DFT results

* hafnium silicate (101) (I41/amd) on copper tungsten sulfide (001) (I-42m): r2SCAN+rVV10 ideal work of separation 0.43 J m-2, smallest cross-interface atomic separation 2.84 angstrom, interface dipole potential step ΔV 0.37 eV
* copper aluminum ditelluride (110) (I-42d) on lead selenide (110) (Fm-3m): r2SCAN+rVV10 ideal work of separation 0.89 J m-2, smallest cross-interface atomic separation 2.38 angstrom, interface dipole potential step ΔV 0.75 eV
* magnesium tetraboride (101) (Pnma) on germanium telluride (11-20) (R3m): r2SCAN+rVV10 ideal work of separation 1.56 J m-2, smallest cross-interface atomic separation 2.10 angstrom, interface dipole potential step ΔV -1.66 eV
* lanthanum copper oxyselenide (102) (P4/nmm) on Ba3Nb2O8(01-12) (R-3m): r2SCAN+rVV10 ideal work of separation 0.91 J m-2, smallest cross-interface atomic separation 2.51 angstrom, interface dipole potential step ΔV 1.12 eV
* ruthenium aluminide (110)/tantalum pentoxide (100) (B-type pentoxide type) stack: r2SCAN+rVV10 (remark: this method failed its lab check) ideal work of separation 1.44 J m-2, min(W_sep, 2γ_metal) 1.44 J m-2, equilibrium contact angle 118 deg
* strontium metaniobate (101) (P21/c) on cadmium selenide (10-10) (P63mc): r2SCAN+rVV10 ideal work of separation 0.49 J m-2, smallest cross-interface atomic separation 2.26 angstrom, interface dipole potential step ΔV -0.45 eV
* Fm-3m ScAs(100) on Fd-3m LuRh2(100): r2SCAN+rVV10 ideal work of separation 2.60 J m-2, smallest cross-interface atomic separation 2.55 angstrom, contact potential difference Φ(ScAs) − Φ(LuRh2) -0.06 eV
* R-3m PtCoO2(0001) on Pnna GeAsSe(001): r2SCAN+rVV10 (remark: this method failed a lab check: work of separation) ideal work of separation 2.82 J m-2